r2SCAN+rVV10 gives a surface Ni atom (bonded to 4 Si, and to S of the adsorbate; 0.2 Å above the adsorbate-free surface's top heavy atom) beside reacted SF6 (split into F3S (on Ni) and 3 × F (on Si)) on bare NiSi(010), in the setting Pnma, whose b is the shortest axis (coverage 0.89 per nm²) (remark: the thin slab distorts; the surface is metastable, as it has a lower form; other products may be lower) a shortest Ni-Si bond distance of 2.31 Å, a longest Ni–Si bond length of 2.44 Å and a Ni–S bond length to the adsorbate of 1.94 Å.